r2SCAN+rVV10 run on monoclinic KNbS2 (space group P21/m) finished: B_0 = 72 GPa
r2SCAN meta-GGA run on monoclinic MgFe2As2(10-1) surface (space group P2/c) finished: work function φ = 4.01 eV
r2SCAN meta-GGA run on tetragonal YZr2N3 (space group I4/mmm) finished: formation energy per atom = -1.92 eV atom⁻¹
r2SCAN meta-GGA run on Ta2Zn3Al14Si (space group P4/mmm) finished: B_0 = 106 GPa
r2SCAN with independent particles and HSE06's gap, at long wavelengths run on orthorhombic Y5Si3N9 (space group Cmce) finished: static birefringence Δn (IPA) = 0.065, static refractive index in the independent-particle approximation = 2.42
r2SCAN meta-GGA run on cubic Laves phase UMn2 finished: avg. imaginary dielectric constant from band-to-band transitions (800–2500 nm) = 57.1, ⟨σ_abs⟩/V over the 700–1350 nm band for a small sphere in H₂O = 2.6 μm² per μm³, ⟨σ_abs⟩/V over the 400–700 nm band for a small sphere in H₂O = 10.9 μm² per μm³
HSE06 hybrid DFT run on trigonal GeH (space group P-3m1) finished: calculated bandgap = 1.75 eV
r2SCAN meta-GGA run on triclinic Sc3ZnAl7Ge(021) surface (space group P-1) finished: work function φ = 4.27 eV
DFT (PBEsol) run on cubic CuBe4Si (space group F-43m) finished: B_0 = 124 GPa
r2SCAN meta-GGA run on KNaTaWO6 (space group R3m) finished: magnetic moment per atom = 0.00 Bohr magnetons per atom
r2SCAN meta-GGA run on orthorhombic Tb3Au5Zn6(123) surface (space group Immm) finished: work function φ = 3.86 eV
HSE06 with spin-orbit coupling where it matters, at 300 K run on thortveitite (Sc2Si2O7) finished: HSE06 density-of-states hole mass m_dh = 5.51 mₑ